diamond cubic Si (space group Fd-3m), interstitial vanadium (V, which isn't a vacancy), charge +2, spin 3/2, about Td symmetry, nucleus: Si with 4 Si at 2.35 to 2.36 Å, 5.96 Å from the atom with the most spin, mean of 12 alike; DD-PBE0 on HSE06 geometries (remark: the isotropic part lacks core polarization); isotropic hyperfine interaction with the ²⁹Si nucleus: -1.26 MHz; b(²⁹Si) (A∥ = a + 2b): -0.20 MHz